Computed values

r2SCAN gives the (110) face of Ga<sub>8</sub>La<sub>3</sub> [Immm] a work function Φ of 3.66 eV.

r2SCAN predicts that the (110) face of CoGaMn [I4mm] has a work function Φ of 4.58 eV.

r2SCAN predicts that the (100) face of Er<sub>2</sub>Ga<sub>2</sub>Mg [P4/mbm] has a work function Φ of 3.74 eV.

r2SCAN predicts that the (001) face of CaIr<sub>2</sub>Zr<sub>2</sub> [I4/mmm] has a work function Φ of 2.99 eV.